Calculated properties

Task: estimate the HSE06 hybrid DFT result for a substitutional Ce impurity at the Dy site in cubic Dy2O3 (substitutional site 8a, coordination number 6 with O ligands, mean bond length at the site 2.28 Å) (remark: less sure for a partly filled d or f shell; a charge may not be stable; the host's gap may be too narrow; not checked against measurements).
Answer: acceptor level (0/-) above Ev 5.38 eV and acceptor level (0/-) below Ec 0.08 eV

Q: What does r2SCAN meta-GGA give for the F–Lu complex (F_O–Lu_Hf) in monoclinic HfO2 (3-fold Hf-coordinated O site, mean distance 2.08 Å, total magnetic moment 0 μB for q = 0 and 1 μB for q = -1) (remark: depends on the cell's size; one charge would lose its carrier to a band; this method missed its lab check)?
A: The acceptor level (0/-) above Ev is 4.79 eV and the acceptor level (0/-) below Ec is -0.21 eV.

Task: estimate the DD-r2SCAN result for the vacancy–H complex (Vac_Si–H_i) in α-quartz SiO2 (total magnetization (μB): 1 for q = -2, 0 for q = -3, metastable minimum for q = -3) (remark: one charge is never the lowest (negative U); an unsure charge correction).
Answer: triple acceptor level (2-/3-) above Ev 7.52 eV and triple acceptor level (2-/3-) below Ec 3.06 eV

Task: estimate the DD-RSH-CAM result for Ir on Mo's site in 2H-MoTe2 (P63/mmc) (remark: spin-orbit coupling matters here, and is left out; less sure for a partly filled d or f shell).
Answer: donor level (+/0) above Ev 0.33 eV, donor level (+/0) below Ec 0.81 eV, acceptor level (0/-) above Ev 0.74 eV and acceptor level (0/-) below Ec 0.40 eV

Task: estimate the DD-r2SCAN result for the Y–O complex (Y_La–O_i) in A-type La2O3 (most favourable atomic arrangement for each defect charge) (remark: not checked against measurements).
Answer: transition level (0/2-) above Ev 2.76 eV, pressure coefficient of ε(0/-2) − EV 31 meV/GPa and pressure derivative of the (0/-2) level depth below the conduction-band minimum -28 meV/GPa

Task: estimate the r2SCAN+rVV10 result for adsorbed Si atom (Si_ad) on free-standing monolayer 1T-PtSe2 (remark: the same atoms are lower as another defect; such values missed their lab check).
Answer: acceptor level (0/-) above Ev 1.24 eV, acceptor level (0/-) below Ec 0.34 eV and ε(0/-1) vs. vacuum -4.71 eV

Task: estimate the rev-vdW-DF2 result for the Co_W+O_Se complex, two substituents on neighbouring sites, in isolated free-standing monolayer 2H-WSe2 (remark: such values missed their lab check).
Answer: double acceptor level (-/2-) above Ev 2.34 eV, double acceptor level (-/2-) below Ec -0.74 eV and ε(-1/-2) vs. vacuum -2.97 eV

Q: What does r2SCAN+rVV10 with HSE06 band edges give for a B interstitial defect in Bi3SbTe6 (R-3m, rhombohedral) (chemically ordered alloy) (remark: a lower state may be missing; spin-orbit coupling matters here, and is left out; this method missed its lab check)?
A: The transition level (3+/+) above Ev is 0.34 eV and the transition level (3+/+) below Ec is 0.35 eV.

Task: estimate the r2SCAN with HSE06 band edges result for interstitial Pd in MgZn7Se8 (F-43m) (an ordered alloy) (remark: a lower state may be missing; less sure for a partly filled d or f shell; the host's gap may be too narrow).
Answer: donor level (+/0) above Ev 0.77 eV and donor level (+/0) below Ec 1.73 eV

Q: What does r2SCAN+rVV10 on r2SCAN geometries give for an extra Sn atom in hydrogenated amorphous silicon, with 10% H (mean over cells' lowest sites) (remark: not checked against measurements; a learned potential made the glass; a charge between them is left out, as it didn't stay on the guest)?
A: The transition level (2+/0) above Ev is 0.26 eV.

Task: estimate the DD-r2SCAN result for the As–Li complex (As_N–Li_Ga) in hexagonal GaN (most favourable atomic arrangement for each defect charge) (remark: its two charges lie on unlike sites or axes; not checked against measurements).
Answer: acceptor level (0/-) above Ev 1.49 eV, pressure coefficient of ε(0/-1) − EV 26 meV/GPa and pressure derivative of the (0/-1) level depth below the conduction-band minimum 11 meV/GPa

Q: What does r2SCAN+rVV10+SOC give for MoS2 (2H, freestanding monolayer, 2% biaxial compression) with C in place of one S atom (remark: such values missed their lab check)?
A: The acceptor level (0/-) above Ev is 1.13 eV, the acceptor level (0/-) below Ec is 0.79 eV, the ε(0/-1) vs. vacuum is -4.90 eV, the double acceptor level (-/2-) above Ev is 2.51 eV, the double acceptor level (-/2-) below Ec is -0.58 eV and the ε(-1/-2) vs. vacuum is -3.52 eV.

Q: What does HSE06 hybrid DFT give for interstitial Ti in Ge4Se3S (P-1) (an ordered alloy) (remark: a lower state may be missing; less sure for a partly filled d or f shell; a charge may not be stable; this method missed its lab check)?
A: The double acceptor level (-/2-) above Ev is 1.46 eV and the double acceptor level (-/2-) below Ec is 0.00 eV.

Q: What does G₀W₀@r2SCAN + r2SCAN relaxation energies give for a substitutional Sb impurity at the Se site in magnesium zinc selenide MgZn3Se4 (P-43m, cubic) (chemically ordered alloy) (remark: a charge may not be stable; an unsure finite-size correction; the host's gap may be too narrow; not converged with the cell's size; not checked against measurements)?
A: The transition level (4+/3+) above Ev is 0.05 eV.

Task: estimate the HSE06 hybrid DFT result for the Ge–N complex (Ge_Zr–N_O) in monoclinic ZrO2 (P21/c, monoclinic) (most favourable atomic arrangement for each defect charge) (remark: its two charges lie on unlike sites or axes; not checked against measurements).
Answer: transition level (3+/+) above Ev 2.13 eV, pressure coefficient of ε(+3/+1) − EV -9 meV/GPa and pressure derivative of the (+3/+1) level depth below the conduction-band minimum 5 meV/GPa

Q: What does HSE06 hybrid DFT give for a substitutional Co impurity at the Ti site in rutile TiO2 (total magnetization (μB): 1 for q = 0, 2 for q = -1, metastable minimum for q = -1) (remark: the same atoms are lower as another defect; depends on the cell's size)?
A: The acceptor level (0/-) above Ev is 0.70 eV and the acceptor level (0/-) below Ec is 2.72 eV.

Task: estimate the DD-RSH-CAM result for a substitutional B impurity at the Zr site in ZrSiO4 (I41/amd, tetragonal) (remark: a charge may not be stable; this method missed its lab check).
Answer: double donor level (2+/+) above Ev 2.13 eV, double donor level (2+/+) below Ec 5.87 eV, donor level (+/0) above Ev 2.20 eV, donor level (+/0) below Ec 5.80 eV, acceptor level (0/-) above Ev 2.43 eV and acceptor level (0/-) below Ec 5.56 eV

Task: estimate the HSE06 hybrid DFT result for Si_Se in free-standing monolayer 1T-ZrSe2 (remark: one charge is never the lowest in HSE06 (negative U); a charge is only barely stable; such values missed their lab check).
Answer: double acceptor level (-/2-) above Ev 1.05 eV, double acceptor level (-/2-) below Ec 0.15 eV and ε(-1/-2) vs. vacuum -5.13 eV

Q: What does HISS give for a divacancy (V2) (Vac_C–Vac_C) in diamond (C) (net magnetization 1 μB (q = +1), 2 μB (q = 0)) (remark: the spin is unsure; this method missed its lab check)?
A: The donor level (+/0) above Ev is 0.88 eV and the donor level (+/0) below Ec is 5.14 eV.

Task: estimate the DD-r2SCAN result for Se on Si's site next to interstitial O in diamond cubic Si (Fd-3m) (in its lowest form at each charge).
Answer: donor level (+/0) above Ev 0.88 eV, pressure coefficient of ε(+1/0) − EV -10 meV/GPa and pressure derivative of the (+1/0) level depth below the conduction-band minimum -7 meV/GPa

Task: estimate the DD-r2SCAN result for the Ge–Mg complex (Ge_Al–Mg_Al) in wurtzite AlN (most favourable atomic arrangement for each defect charge) (remark: its two charges lie on unlike sites or axes; not checked against measurements).
Answer: donor level (+/0) above Ev 0.70 eV, pressure coefficient of ε(+1/0) − EV -5 meV/GPa and pressure derivative of the (+1/0) level depth below the conduction-band minimum 49 meV/GPa

Task: estimate the DD-PBE0 on r2SCAN geometries result for an additional tin atom in the amorphous Zr2Al2O7 matrix (most stable site in each amorphous cell, cell-averaged) (remark: not checked against measurements; a learned potential made the glass).
Answer: transition level (4+/2+) above Ev 3.23 eV

Task: estimate the HSE06 hybrid DFT result for a substitutional Ba impurity at the In site in zinc indium gallium oxide ZnInGaO4 (R3m, rhombohedral) (remark: the host's gap may be too narrow; not checked against measurements).
Answer: transition level (+/-) above Ev 0.82 eV and transition level (+/-) below Ec 2.24 eV

Q: What does HSE06 hybrid DFT give for W on Ge's site in rutile GeO2 (P42/mnm) (net spin 0 μB at charge +2 and 1 μB at charge +1)?
A: The double donor level (2+/+) above Ev is 1.51 eV and the double donor level (2+/+) below Ec is 2.27 eV.